Simulation summary

transition-state theory on rev-vdW-DF2//r2SCAN+rVV10 predicts that MoCl5 adsorbed on a full inhibitor layer of pyrrole (bound by pyrrole → C4H4N* + ½ H2; 4.7 per nm²) on W(110) (clean surface) (cell footprint 1.48 nm², gas pressure set to 10 Pa) (remark: not checked against measurements; each molecule is taken to wait as the bound ion; the adsorbed precursor is ionized, so this holds only at about one per cell; with estimated vibrations) has a log10 of the equilibrium fractional coverage by the intact molecule, ignoring reactions (400 °C) of -0.1. transition-state theory on r2SCAN+rVV10 predicts that butanoic acid adsorbed on bare (100) face of TiN (cell footprint 1.16 nm², gas pressure set to 10 Pa) (remark: not checked against measurements) has a log10 of the equilibrium fractional coverage by the intact molecule, ignoring reactions (250 °C) of -1.1. transition-state theory on optB88-vdW//r2SCAN+rVV10 predicts that RuO4 adsorbed on a full inhibitor layer of pyridine (bound by pyridine → C5H4N* + ½ H2; 4.7 per nm²), less one molecule per cell, on Cu(111) (clean surface) (cell footprint 1.48 nm², gas pressure set to 10 Pa) (remark: not checked against measurements; with estimated vibrations) has a log10 of the equilibrium fractional coverage by the intact molecule, ignoring reactions (250 °C) of 0.0. transition-state theory on r2SCAN+rVV10 gives tetrakis(dimethylamido)hafnium adsorbed on (2×1)-O/Mo(110) with 1/2 ML of O at 3-fold sites (cell footprint 1.12 nm², gas pressure set to 10 Pa) (remark: not checked against measurements; the adsorbed molecule has a nearly broken bond) a log10 of the equilibrium fractional coverage by the intact molecule, ignoring reactions (250 °C) of 0.0. transition-state theory on rev-vdW-DF2//r2SCAN+rVV10 gives SiCl4 adsorbed on amorphous Si2N2O with 1.7 NH2, 3.4 OH and 3.4 NH per nm² (1.18 nm² cell, gas at 10 Pa) (remark: not checked against measurements; one patch of a glass that a learned potential made; the slab has a lower form) a log10 of the equilibrium fractional coverage by the intact molecule, ignoring reactions (250 °C) of -8.8. transition-state theory on rev-vdW-DF2//r2SCAN+rVV10 gives bis(cyclopentadienyl)ruthenium adsorbed on a full inhibitor layer of trimethoxy(propyl)silane (bound by Si(nPr)(OMe)3 → SiC6H15O3* + ½ H2; 1.9 per nm²) on Ru(0001) (clean surface) (cell footprint 1.57 nm², gas pressure set to 10 Pa) (remark: not checked against measurements; with estimated vibrations) a log10 of the equilibrium fractional coverage by the intact molecule, ignoring reactions (250 °C) of -7.2. transition-state theory on r2SCAN+rVV10 predicts that MoCl5 adsorbed on a full inhibitor layer of trimethoxy(phenyl)silane (bound by SiPh(OMe)3 + H* → SiC8H11O2* + CH4O; 2.1 per nm²), less one molecule per cell, on OH-terminated amorphous SiO2 (4.1 OH nm⁻²) (cell footprint 1.45 nm², gas pressure set to 10 Pa) (remark: not checked against measurements; one patch of a glass that a learned potential made; the reference layer relaxed to a lower form; the slab has a lower form; with estimated vibrations) has a log10 of the equilibrium fractional coverage by the intact molecule, ignoring reactions (400 °C) of -4.8. transition-state theory on HSE06-D3(BJ)//r2SCAN+rVV10 predicts that tetrakis(dimethylamido)hafnium adsorbed on a full inhibitor layer of butylamine (bound by BuNH2 + OH* → C4H10N* + H2O; 4.2 per nm²) on OH-terminated amorphous HfO2 (6.7 OH nm⁻²) (cell footprint 1.19 nm², gas pressure set to 10 Pa) (remark: not checked against measurements; one patch of a glass that a learned potential made; with estimated vibrations) has a log10 of the equilibrium fractional coverage by the intact molecule, ignoring reactions (250 °C) of -8.6. transition-state theory on HSE06-D3(BJ)//r2SCAN+rVV10 gives iodoethane adsorbed on amorphous Si3N4 with 4.3 NH2 and 4.3 NH per 100 Å² of surface (cell footprint 1.16 nm², gas pressure set to 10 Pa) (remark: not checked against measurements; one patch of a glass that a learned potential made; the slab has a lower form) a log10 of the equilibrium fractional coverage by the intact molecule, ignoring reactions (250 °C) of -6.3. transition-state theory on HSE06-D3(BJ)//r2SCAN+rVV10 gives bis(ethylcyclopentadienyl)ruthenium adsorbed on a full inhibitor layer of (dimethylamino)trimethylsilane (bound by SiMe3(NMe2) + H* → SiC3H9* + C2H7N; 2.8 per nm²), less one molecule per cell, on Cu2O(100) with 5.6 bridging OH/nm² (model of native copper oxide) (cell footprint 1.43 nm², gas pressure set to 10 Pa) (remark: not checked against measurements; with estimated vibrations) a log10 of the equilibrium fractional coverage by the intact molecule, ignoring reactions (250 °C) of -5.9. transition-state theory on HSE06-D3(BJ)//r2SCAN+rVV10 predicts that H2 adsorbed on amorphous Ta2O5 with 4.7 OH per nm², carrying the product of O-H* + Ru(tmm)(CO)3 → O-Ru(CO)3(tmm·H)* (1.27 nm² cell, gas at 10 Pa) (remark: not checked against measurements; one patch of a glass that a learned potential made; the slab has a lower form) has a log10 of the equilibrium fractional coverage by the intact molecule, ignoring reactions (250 °C) of -5.1. transition-state theory on r2SCAN+rVV10 gives PH3 adsorbed on dimerized Si(100)-(2×1) surface saturated with one H atom per dimer atom (cell footprint 1.18 nm², gas pressure set to 10 Pa) (remark: not checked against measurements) a log10 of the equilibrium fractional coverage by the intact molecule, ignoring reactions (250 °C) of -8.9.